Calculated properties

Formula; Space group; Functional; Result
Mn3Si4O12; #125; r2SCAN+U+rVV10; ΔE vs. competing phases 50 meV/atom
Mg4Co2PtO8; #139; r2SCAN+U; ΔE vs. competing phases 31 meV/atom
FeBe3; #166; DFT (r2SCAN); "ΔE vs. competing phases 47 meV/atom; total DOS at the Fermi energy 0.19 per eV per atom"
MnIrAs; Pnma; DFT (r2SCAN); ΔE vs. competing phases 166 meV/atom
CsPbAs; #156; r2SCAN+rVV10; ΔE vs. competing phases 27 meV/atom
LuZr2Ga3; #63; DFT (r2SCAN); "ΔE vs. competing phases 14 meV/atom; crystal binding energy relative to isolated atoms 4.74 eV atom⁻¹; total DOS at the Fermi energy 0.52 per eV per atom"
Na2CdH4; Ama2; DFT (r2SCAN); ΔE vs. competing phases 40 meV/atom
aluminium antimonate; #13; DFT (r2SCAN); ΔE vs. competing phases 11 meV/atom
Zn(OH)2; P21; r2SCAN+rVV10; ΔE vs. competing phases 29 meV/atom
(SOCl2)(PO2Cl3); #1; r2SCAN+D4; ΔE vs. competing phases 152 meV/atom
ordered Rb0.5Li0.5AlSe2; #9; HSEsol; ΔE vs. competing phases 47 meV/atom
MgZnTi2O6; R-3; DFT (r2SCAN); ΔE vs. competing phases 4 meV/atom
TaSiTe; #129; r2SCAN+rVV10; "ΔE vs. competing phases 57 meV/atom; total DOS at the Fermi energy 0.39 per eV per atom"
Na3Ag2Cu(CN)6; #12; DFT (r2SCAN); ΔE vs. competing phases 212 meV/atom
KNaO; P-1; DFT (r2SCAN); ΔE vs. competing phases 39 meV/atom
Na2LiNbO4; #4; DFT (r2SCAN); ΔE vs. competing phases 50 meV/atom